First-principles data

According to ωB97X-D3(BJ), the gas-phase protolysis Ru(Me-amd)2(CO)2 + H2O2 → Ru(Me-amd)(OOH)(CO)2 + HMe-amd (HMe-amd: N,N'-dimethylacetamidine, Me-amd: N,N'-dimethylacetamidinate) has a first reactant's reacting Ru–N bond length of 2.09 Å, a MBO(Ru–N) for the reacting bond in the first reactant of 1.02, a Hirshfeld charge of Ru in the first reactant of 0.42 e, a H–O bond length (reacting bond, second reactant) of 0.97 Å and a H–O Mayer bond order in the second reactant (reacting bond) of 0.98.